First-principles data

harmonic transition-state theory on RPBE//rev-vdW-DF2 run on cleavage of TaF₅* into TaF₄* + F* on a TaSi₂(101̄2) slab terminated by Si and pre-covered by 6.5 CH₃ per nm², slab cell with a surface area of 1.53 nm² (remark: the surface itself rearranges; the layer rearranges into a higher form than its reference, and a lower one may exist; getting through the layer probably has a higher barrier; may be too fast, as any rise to the separated fragments isn't counted; the reactant is unbound in this method, so this means little) finished: decadic logarithm of the forward rate coefficient in s⁻¹ at 200 °C = -3.6, decadic logarithm of the forward rate coefficient in s⁻¹ at 300 °C = -1.0, decadic logarithm of the forward rate coefficient in s⁻¹ at 400 °C = 0.8
harmonic transition-state theory on r²SCAN+rVV10//rev-vdW-DF2 run on *(CH₃)₂NNH₂ → *CH₃N(CH₂)NH₂ + *H on CO*-precovered Mo(110), 10.7 CO* nm⁻², slab cell with a surface area of 1.12 nm² (remark: the same calculation in rev-vdW-DF2 missed its lab check on clean surfaces' barriers; the barrier may be too high, as the path starts above the reactants' lowest state; may be too fast, as any rise to the separated fragments isn't counted; further bonds break past the saddle) finished: decadic logarithm of the forward rate coefficient in s⁻¹ at 200 °C = 1.2, decadic logarithm of the forward rate coefficient in s⁻¹ at 300 °C = 3.3, decadic logarithm of the forward rate coefficient in s⁻¹ at 400 °C = 4.9